Calculated properties

According to PBE+D2, trigonal ordered AlAs0.5Sb0.5 (space group P3m1) (remark: doubtful: it includes the strain energy of another functional's geometry) has a formation enthalpy of -0.2 eV per atom. At the HSE06 hybrid DFT level, Bi substituting for Sn in Mg2SnSe3 (space group Immm) (1 in 5) shows a calculated largest gap near EF of 1.178 eV and a calculated E_LUMO − E_HOMO of 0.000 eV. At the DFT (PBEsol) level, In4AlP2As3 (space group C2) shows a polycrystalline longitudinal elastic wave velocity vl of 4.623 km/s, a transverse wave speed cT in a polycrystalline solid of 2.515 km/s and a Debye temperature (elastic) of 282.9 K. At the r2SCAN meta-GGA level, nitrogen at the oxygen position (site 1 of 3) in B-Ta2O5 (5% N-doped) shows a unit-cell edge length a of 12.92 angstrom, a cell parameter along the b axis of 4.875 angstrom, a unit-cell edge length c of 5.545 angstrom, an average nearest-neighbor distance at the 2-coordinate dopant site of 1.982 angstrom and a relative change in mean atomic volume of 0.781 %. According to DFT (PBEsol), the (110) surface of Ta (space group Im-3m) (13.9 Å film) has a near-Fermi-level density of states (DOS, window half-width ≈ 0.2 eV) of 1.271 states/eV per atom. At the SevenNet-l3i5 (machine-learned potential) level, HfTaSi (space group Ima2) shows a min. optical phonon freq. at Γ (imag. as negative) of 75.86 1/cm. According to r2SCANh, monoclinic ordered Cd0.2Mg0.6Hg0.2S0.8Te0.1Se0.1 (space group Pm) (remark: doubtful: it includes the strain energy of another functional's geometry) has an alloy formation enthalpy from the Pm parent compounds Cd2Hg8S8TeSe and Cd2Mg8S8TeSe of -1.729 meV/atom. According to MACE-MPA-0 (machine-learned potential), a neutral Mo vacancy in HfMoCN (space group P3m1) (36-atom cell, from the pure elements) (remark: doubtful: it relaxed to a cell whose proportions differ from the given one's by over 8%) has a formation enthalpy of 2.4 eV.